At the SevenNet-l3i5 (machine-learned potential) level, VPt2Al4 (R-3m, rhombohedral) (uniaxially strained by +3% along [1-100]) (remark: not the ground state) shows an elastic strain energy of 4.733 meV atom⁻¹ and a σ_uniaxial (tensile > 0) of 3.170 GPa. At the r2SCAN level, dinickel germanide (Ni2Ge) (P4/nmm, tetragonal) (under biaxial strain of -1% in the (001) plane) shows an elastic strain energy of 2.157 meV atom⁻¹ and a mean in-plane stress (negative in compression) of -2.854 GPa. At the PET-MAD-S 1.6 (machine-learned potential) level, orthorhombic zinc germanium nitride (uniaxially strained by +2% along [001]) shows an elastic strain energy of 4.716 meV atom⁻¹ and a σ_uniaxial (tensile > 0) of 6.730 GPa. At the mBEEF level, cubic SrTiO3 (Pm-3m) (-2.4% biaxial strain in the (111) plane) shows an elastic strain energy of 18.15 meV atom⁻¹ and a mean in-plane stress (negative in compression) of -9.926 GPa. According to PET-OMAD-S (machine-learned potential), rock-salt yttrium mononitride (uniaxially strained by -1% along [001]) has an elastic strain energy of 1.444 meV atom⁻¹ and a σ_uniaxial (tensile > 0) of -3.267 GPa. At the PET-OMAD-S (machine-learned potential) level, HfV2C2 (R-3m) (-3% uniaxial strain along [11-20]) shows an elastic strain energy of 11.66 meV atom⁻¹ and a σ_uniaxial (tensile > 0) of -11.68 GPa. According to PET-OMat-S (machine-learned potential), MoNiCuAl (P4mm, tetragonal) (under biaxial strain of +1% in the (100) plane) has an elastic strain energy of 1.619 meV atom⁻¹ and a mean in-plane stress (negative in compression) of 2.007 GPa. At the PET-MAD-S 1.6 (machine-learned potential) level, Pt10CdIn (Cmmm) (-0.8% biaxial strain in the (001) plane) shows an elastic strain energy of 1.166 meV atom⁻¹ and a mean in-plane stress (negative in compression) of -1.498 GPa. At the MACE-MPA-0 (machine-learned potential) level, Ba2Ag4In3Ga (P-4m2, tetragonal) (uniaxially strained by -1% along [110]) shows an elastic strain energy of 0.195 meV atom⁻¹ and a σ_uniaxial (tensile > 0) of -0.229 GPa. At the GFN1-xTB (tight binding) level, SiSn (P-3m1) (+2% uniaxial strain along [11-20]) shows an elastic strain energy of 2.003 meV atom⁻¹ and a σ_uniaxial (tensile > 0) of 1.228 GPa. At the PET-OMAD-S+D3(BJ) (machine-learned potential) level, ordered Sn0.25Ge0.75O2 (C2/m, monoclinic) (uniaxially strained by -1% along [100]) shows an elastic strain energy of 0.577 meV atom⁻¹ and a σ_uniaxial (tensile > 0) of -1.879 GPa. According to PET-OMat-S (machine-learned potential), Co4Al3Si (R3) (+3.6% shear strain between [1-100] and [0001]) has an elastic strain energy of 3.973 meV atom⁻¹ and a shear stress σs of 3.000 GPa. At the PBEsol level, K2CdSiTe4 (I-42m) (+3% biaxial strain in the (110) plane, other dimensions held) shows an elastic strain energy of 8.513 meV atom⁻¹ and a mean in-plane stress (negative in compression) of 1.327 GPa. At the MEAM (force field) level, Co3Cu (P-6m2, hexagonal) (biaxially strained by +1.6% in the (0001) plane, cell otherwise fixed) shows an elastic strain energy of 7.722 meV atom⁻¹ and a mean in-plane stress (negative in compression) of 6.569 GPa. At the r2SCAN level, Cd2ZnS2Te (P3m1, trigonal) (uniaxially strained by -1.5% along [1-100]) shows an elastic strain energy of 0.986 meV atom⁻¹ and a σ_uniaxial (tensile > 0) of -0.668 GPa. According to CHGNet 0.3.0 (machine-learned potential), HMnOI (Pmc21, orthorhombic) (biaxially strained by -3% in the (010) plane, cell otherwise fixed) has an elastic strain energy of 5.938 meV atom⁻¹ and a mean in-plane stress (negative in compression) of -1.803 GPa.